Calculated properties

According to r2SCAN, chalcopyrite GaAlAs2 (space group I-42d) has a static relative permittivity of 11.7.
At the r2SCAN and HSE06 level, Mg<sub>2</sub>MnSc<sub>2</sub>S<sub>6</sub> (space group C2/m) shows a static relative permittivity of 18.0.
At the r2SCAN level, perovskite HoGaO<sub>3</sub> shows a static relative permittivity of 18.4.
According to r2SCAN, rhombohedral LaAlO<sub>3</sub> (space group R-3c) has a static relative permittivity of 26.9. Experimentally, it has a static permittivity of 23.4 (single crystal, microwave).